Simulation summary

Crystal	Space group	Case	Theory	Remark	Result	measured
Sc2GaAlN4	R3m, no. 160	-	DFT-LDA	-	average volume per atom 9.8 A^3/atom	-
TiGa	P4/nmm, no. 129	-	DFT (PBEsol)	-	lowest optical-branch frequency at the BZ center (negative for an imaginary mode) 26.48 cm⁻¹	-
rutile tin dioxide	P42/mnm, no. 136	uniaxial strain ∥ [001]: +1.5%	DFT-LDA	-	computed E_g^dir 0.969 eV	unstrained SnO2 (tetragonal, P42/mnm): band gap 3.6 eV
ordered Ta5Ge1.5Si1.5	Fmm2, no. 42	uniaxial strain ∥ [100]: +2.4%	DFT (PBEsol)	-	electronic DOS in a window of about ±0.4 eV centered on the Fermi energy 0.384 states/eV per atom	-
GeSi2N4	Pm, no. 6	-	PET-OMat-S+D3(BJ) (machine-learned potential)	-	formation energy per atom -0.91 eV atom⁻¹	-
ordered AlP0.25As0.75	Pmm2, no. 25	(001) in-plane biaxial strain of +3%, no out-of-plane cell relaxation	r2SCAN+D3(BJ)	-	reciprocal of the direction-averaged inverse hole effective mass 0.290 m0; strain energy per atom 21.37 meV per atom; average in-plane normal stress (+ tensile, − compressive) 4.914 GPa	-
RbPb2I5	I4/mcm, no. 140	-	DFT (PBEsol)	-	lattice constant a 8.859 Å; c-axis length 15.45 Å; ρ 6.214 g/cm^3; mean NN distance 3.243 Å; shortest center-to-vertex distance in the Pb coordination polyhedron 3.138 Å; distance from lead to the furthest atom in its first coordination sphere 3.492 Å	-
FeAuB8	C2/m, no. 12	-	DFT (PBEsol)	doubtful	electronic DOS in a window of about ±0.2 eV centered on the Fermi energy 0.305 states/eV per atom	-